Calculated properties

Within r2SCAN-D4//ωB97X-D3(BJ), the gas-phase dissociative electron attachment e⁻ + ZnEt(OEt) → ZnEt⁻ + OEt (remark: not checked against measurements; a structure keeps a stray imaginary mode) is found to have a 0 K thermochemical threshold energy of 2.79 eV.
the gas-phase ion-pair formation e⁻ + AlCl(NEt2) → AlCl⁻ + NEt2⁺ (rearranged) + e⁻ was studied in r2SCAN-D4//ωB97X-D3(BJ) (remark: not checked against measurements), where its 0 K thermochemical threshold energy equals 6.92 eV.
Within r2SCAN-D4//ωB97X-D3(BJ), the ion-pair process e⁻ + PtBr(CO)2 → [PtBr(CO)]⁻ + [CO]⁺ + e⁻ (gas phase) (remark: not checked against measurements) is found to have a 0 K thermochemical threshold energy of 11.61 eV.
ion-pair production in the gas phase (e + RhO(OH) → Rh(OH)⁺ + O⁻ + e) was studied in CCSD(T)//ωB97X-D3(BJ) (remark: not checked against measurements; some of this molecule's thresholds have a large triples correction; a ground state's spin is unsure), where its 0 K thermochemical threshold energy equals 11.31 eV.
the electron-induced loss of a singly charged fluorine cation from gas-phase MoF2Cl2 leaving neutral MoFCl2 and 2 free electrons was studied in CCSD(T)//ωB97X-D3(BJ) (remark: not checked against measurements), where its 0 K thermochemical threshold energy equals 21.87 eV.
the gas-phase dissociative electron attachment e⁻ + SiCpH2 → SiCpH⁻ (rearranged) + H was studied in r2SCAN-D4//ωB97X-D3(BJ) (remark: not checked against measurements), where its 0 K thermochemical threshold energy equals 1.64 eV.
the gas-phase DI channel e⁻ + CHFBr2 → 2e⁻ + CHBr2⁺ + F was studied in CCSD(T)//ωB97X-D3(BJ), where its 0 K thermochemical threshold energy equals 12.64 eV.
Within r2SCAN-D4//ωB97X-D3(BJ), the gas-phase DEA reaction YOBr + e⁻ → YBr⁻ + O (remark: not checked against measurements) is found to have a 0 K thermochemical threshold energy of 6.12 eV.
Within r2SCAN-D4//ωB97X-D3(BJ), the gas-phase dissociative ionization e⁻ + GaH(NEtMe) → GaH + NEtMe⁺ (rearranged) + 2 e⁻ (remark: not checked against measurements) is found to have a 0 K thermochemical threshold energy of 7.05 eV.
the gas-phase ion-pair formation e⁻ + AlMe3(PH3) → AlMe3⁻ + PH3⁺ + e⁻ was studied in r2SCAN-D4//ωB97X-D3(BJ) (remark: not checked against measurements), where its 0 K thermochemical threshold energy equals 10.06 eV.
the gas-phase dissociative electron attachment e⁻ + GeHMeCl2 → GeHMeCl + Cl⁻ was studied in ωB97M-V//ωB97X-D3(BJ) (remark: not checked against measurements), where its 0 K thermochemical threshold energy equals 0.60 eV.
ion-pair production in the gas phase (e + SiCl3(NCO) → SiCl2(NCO)⁺ + Cl⁻ + e) was studied in r2SCAN-D4//ωB97X-D3(BJ) (remark: not checked against measurements), where its 0 K thermochemical threshold energy equals 8.80 eV.
the gas-phase dissociative ionization e⁻ + WO2(NMe2) → WO(NMe2)⁺ + O + 2 e⁻ was studied in CCSD(T)//ωB97X-D3(BJ) (remark: not checked against measurements; a ground state's spin is unsure), where its 0 K thermochemical threshold energy equals 14.66 eV.
the reaction TaCl2(OH)(g) + e⁻ → TaCl2⁺(g) + OH⁻(g) + e⁻ was studied in r2SCAN-D4//ωB97X-D3(BJ) (remark: not checked against measurements; a ground state's spin is unsure), where its 0 K thermochemical threshold energy equals 11.46 eV.
the gas-phase dissociative ionization e⁻ + nPrOH → CH3CH2CH2O⁺ (rearranged) + H + 2 e⁻ (parent molecule: 1-propanol) was studied in B2GP-PLYP-D3(BJ)//ωB97X-D3(BJ) (remark: this method's mean absolute error is over its lab check's limit), where its 0 K thermochemical threshold energy equals 10.43 eV.
the gas-phase ion-pair formation e⁻ + Fe(CO)4(CNMe) → Fe(CO)4⁺ + CNMe⁻ (as loosely held pieces) + e⁻ (CNMe: methyl isocyanide) was studied in r2SCAN-D4//ωB97X-D3(BJ) (remark: not checked against measurements; the double hybrid and the other functionals disagree; a ground state's spin is unsure), where its 0 K thermochemical threshold energy equals 9.90 eV.
Within PBE0-D3(BJ)//ωB97X-D3(BJ), the gas-phase dissociative electron attachment e⁻ + PtF → Pt⁻ + F (remark: not checked against measurements) is found to have a 0 K thermochemical threshold energy of 1.53 eV.
Within ωB97M-V//ωB97X-D3(BJ), the gas-phase dissociative ionization e⁻ + WO2Et2 → W(O)Et2⁺ (rearranged) + O + 2 e⁻ (remark: not checked against measurements) is found to have a 0 K thermochemical threshold energy of 14.00 eV.
the reaction C3F6(g) + e⁻ → CF3CFCF⁺(g, rearranged) + F⁻(g) + e⁻ (parent molecule: hexafluoropropene) was studied in B2GP-PLYP-D3(BJ)//ωB97X-D3(BJ) (remark: not checked against measurements), where its 0 K thermochemical threshold energy equals 9.38 eV.
Within B2GP-PLYP-D3(BJ)//ωB97X-D3(BJ), the gas-phase dissociative electron attachment e⁻ + Ni(EtCp)H → NiH⁻ + EtCp (remark: not checked against measurements; a ground state's spin is unsure) is found to have a 0 K thermochemical threshold energy of 2.71 eV.
Within CCSD(T)//ωB97X-D3(BJ), InH3⁻ formation through loss of neutral H2O in DEA to gaseous InH3(OH2) (remark: not checked against measurements) is found to have a 0 K thermochemical threshold energy of -0.13 eV.
Within PBE0-D3(BJ)//ωB97X-D3(BJ), the gas-phase dissociative ionization e⁻ + SiH(vinyl) → Si(vinyl) + H⁺ + 2 e⁻ (remark: not checked against measurements) is found to have a 0 K thermochemical threshold energy of 16.67 eV.
the gas-phase dissociative electron attachment e⁻ + PtBr(CO) → PtBr⁻ + CO was studied in PBE0-D3(BJ)//ωB97X-D3(BJ) (remark: not checked against measurements; includes a large, rough spin-orbit shift), where its 0 K thermochemical threshold energy equals 0.60 eV.
dissociative electron attachment to gas-phase MoSCl yielding Cl⁻ and MoS was studied in CCSD(T)//ωB97X-D3(BJ) (remark: not checked against measurements; some of this molecule's thresholds have a large triples correction), where its 0 K thermochemical threshold energy equals 0.97 eV.